DFT results

(110)-oriented NbNi2Zn3 surface [P4/mmm], 8.1 Å film by r2SCAN-L → vacuum work function 4.4 eV
Ag4Cu, thin film exposing the (001) face, about 11 Å thick ({103} on the underlying tetragonal axes) by BEEF-vdW → electronic DOS in a window of about ±0.2 eV centered on the Fermi energy 0.283 states/eV per atom
TaWMo2Ru2Pt2 [Cmmm] by DFT (r2SCAN) → density ρ 15.80 g/cc, nearest-neighbor distance averaged over all atoms 2.757 Å, average bond length from W to its 12 closest atoms 2.764 Å, average bond length from Ta to its 12 closest atoms 2.785 Å
digallium pentatelluride [Cmc2_1], 2D form, 2 layers by r2SCAN+D3(BJ) → cleaving energy 0.3 J/m2